Q: What does PBEsol give for scandium tin sulfide (Sc3SnS2) [C2/m]?
A: The cell volume per atom is 19.1 Å³/atom.

Q: What does HSE06 give for BaAl3GaO7 [P63]?
A: The cell volume per atom is 11.9 Å³/atom.

Q: What does r2SCAN give for BaPtPdIn2 [P4/nmm]?
A: The cell volume per atom is 24.6 Å³/atom.

Q: What does r2SCAN give for Nb2CoAl3 intermetallic [P6_3/mmc]?
A: The cell volume per atom is 14.7 Å³/atom.